- bare Ru(0001) versus α-cristobalite SiO2(101) with 4.9 Cl per nm², initial uptake of tricarbonyl(trimethylenemethane)ruthenium after the inhibitor aniline (100 Pa; a full layer wherever it stays), precursor at 10 Pa: transition-state theory on r2SCAN+rVV10 (no better than guessing on published processes) (remark: this method missed its lab check on sticking probabilities; first steps on ideal surfaces, not a film's selectivity; this approach missed its lab check on selectivity; uptake on Ru(0001) may be too high) log10 of the uptake rate on Ru(0001) over that on chlorinated cristobalite (150 °C) 20.6, log10 of the uptake rate on Ru(0001) over that on chlorinated cristobalite (250 °C) 17.2, log10 of the uptake rate on Ru(0001) over that on chlorinated cristobalite (350 °C) 14.9